DFT results

With r2SCAN+rVV10, we obtain for RbNdS2 (R-3m) a ρ<sub>calc</sub> of 4.19 g/cc and a formation energy with respect to competing phases of -160 meV per atom.